ωB97X-D3(BJ) (ωB97X-V for some structures) predicts that the abstraction reaction Ni(dmap)2(g) + H(g) → Ni(CH3N(CH3)CHCH(CH3)O)(dmap)(g) + H2(g) (dmap: 1-dimethylamino-2-propoxide) (remark: spin-contaminated) has a S(products) − S(reactants) at 298 K and 1 bar of 55.9 J/(mol K) and a vibrational zero-point term in ΔrH of -15.6 kJ/mol. ωB97X-D3(BJ) predicts that the gas-phase silylation Ru(CH3)Cp(CO)2 + Si2H6 → Ru(SiH3)Cp(CO)2 + SiH3CH3 has a S(products) − S(reactants) at 298 K and 1 bar of -4.0 J/(mol K) and a vibrational zero-point term in ΔrH of 2.7 kJ/mol. ωB97X-D3(BJ) gives the protonolysis channel of the gas-phase Al(CH3)2Cl + HN(CH3)2 reaction leading to Al(N(CH3)2)(CH3)2 + HCl a S(products) − S(reactants) at 298 K and 1 bar of -33.9 J/(mol K) and a vibrational zero-point term in ΔrH of -12.2 kJ/mol. ωB97X-D3(BJ) predicts that the gas-phase oxidative addition of HI to PtCl2(CO)2 to form PtHCl2I(CO)2 has a S(products) − S(reactants) at 298 K and 1 bar of -137.2 J/(mol K) and a vibrational zero-point term in ΔrH of 9.0 kJ/mol. ωB97X-D3(BJ) predicts that the exchange reaction MoO2Cl2(g) + Zn(C2H5)2(g) → MoO2(C2H5)Cl(g) + Zn(C2H5)Cl(g) has a S(products) − S(reactants) at 298 K and 1 bar of 5.7 J/(mol K) and a vibrational zero-point term in ΔrH of 0.5 kJ/mol. ωB97X-D3(BJ) predicts that the gas-phase reaction HCl + cyclo[CH2SiH2CH2SiH2] → CH3SiH2CH2SiH2Cl (second reactant: a molecular model of a carbosilane ring of two Si; surface modeled: a low-k organosilicate) has a S(products) − S(reactants) at 298 K and 1 bar of -115.0 J/(mol K) and a vibrational zero-point term in ΔrH of 16.8 kJ/mol. ωB97X-D3(BJ) predicts that the exchange reaction Hf(CH3O)4(g) + Si2H6(g) → HfH(CH3O)3(g) + CH3OSiH2SiH3(g) has a S(products) − S(reactants) at 298 K and 1 bar of 19.0 J/(mol K) and a vibrational zero-point term in ΔrH of 1.4 kJ/mol. ωB97X-D3(BJ) gives the gas-phase oxidative addition Rh(hfac)(CO) + NH3 → RhH(hfac)(NH2)(CO) (hfac: hexafluoroacetylacetonate) a S(products) − S(reactants) at 298 K and 1 bar of -154.8 J/(mol K) and a vibrational zero-point term in ΔrH of 2.8 kJ/mol. ωB97X-D3(BJ) gives the exchange reaction RuF5(g) + BH3(g) → RuHF4(g) + BH2F(g) a S(products) − S(reactants) at 298 K and 1 bar of 16.5 J/(mol K) and a vibrational zero-point term in ΔrH of 4.0 kJ/mol. ωB97X-D3(BJ) (ωB97X-V for some structures) predicts that the gas-phase silylation Ru(C2H5)Cp(CO)2 + SiH4 → Ru(C2H5)(SiH3)(CO)2 + CpH has a S(products) − S(reactants) at 298 K and 1 bar of 45.9 J/(mol K) and a vibrational zero-point term in ΔrH of 0.0 kJ/mol. ωB97X-D3(BJ) predicts that the gas-phase oxidative addition RhCp(CO) + Si2H6 → Rh(SiH3)2Cp(CO) has a S(products) − S(reactants) at 298 K and 1 bar of -175.9 J/(mol K) and a vibrational zero-point term in ΔrH of 13.6 kJ/mol. ωB97X-D3(BJ) predicts that the gas-phase reaction H2O + cyclo[NHSiH2NHSiH2] → NH2SiH2NHSiH2OH (second reactant: a molecular model of a silazane ring of two Si; surface modeled: silicon nitride) (remark: a structure keeps a stray imaginary mode) has a S(products) − S(reactants) at 298 K and 1 bar of -125.9 J/(mol K) and a vibrational zero-point term in ΔrH of 13.0 kJ/mol. ωB97X-D3(BJ) gives the gas-phase abstraction CuCl + H → Cu + HCl a S(products) − S(reactants) at 298 K and 1 bar of 1.0 J/(mol K) and a vibrational zero-point term in ΔrH of 15.5 kJ/mol. ωB97X-D3(BJ) gives the gas-phase silylation RhCp(CO)2 + SiH4 → Rh(SiH3)(CO)2 + CpH a S(products) − S(reactants) at 298 K and 1 bar of 40.7 J/(mol K) and a vibrational zero-point term in ΔrH of 4.3 kJ/mol. ωB97X-D3(BJ) gives the gas-phase abstraction Pt(CH3)2(cod) + OH → Pt(CH2)(CH3)(cod) + H2O (cod: 1,5-cyclooctadiene) a S(products) − S(reactants) at 298 K and 1 bar of 12.7 J/(mol K) and a vibrational zero-point term in ΔrH of -0.9 kJ/mol. ωB97X-D3(BJ) predicts that the gas-phase abstraction SiH2I2 + Cl → SiHI2 + HCl has a S(products) − S(reactants) at 298 K and 1 bar of 30.9 J/(mol K) and a vibrational zero-point term in ΔrH of -6.3 kJ/mol.